* LaEuPd₆Au₄ [Immm, #71]: PBEsol bulk modulus 138 GPa
* Sr₂ZnAl₇ [P4̄m2, #115]: PBEsol bulk modulus 58 GPa
* BaCdCu₂O₄ [Cmmm, #65]: HSE06 bulk modulus 75 GPa
* Tl₂SCl₆ [Fm3̄m, #225]: PBEsol bulk modulus 20 GPa
* Ca₄GeAs [P4/mmm, #123]: PBEsol bulk modulus 41 GPa
* In4AlSb5 [R3m]: PBEsol bulk modulus 44 GPa
* ordered Cd₀.₅Zn₀.₅SiSb₀.₅P₁.₅ [P1, #1]: SevenNet-l3i5 (machine-learned potential) bulk modulus 64 GPa
* LiTlS [P4/nmm, #129]: vdW-DF2 bulk modulus 19 GPa
* CaMg5As4 [P-3m1]: PBEsol bulk modulus 55 GPa
* AgHg₂AlSe₂S₂ [Cm, #8]: PET-MAD-S 1.6 (machine-learned potential) bulk modulus 41 GPa
* LaPdSn₂Si [I4mm, #107]: HSE06 bulk modulus 87 GPa
* SrScInSnO₆ [R3, #146]: MACE-MPA-0 (machine-learned potential) bulk modulus 131 GPa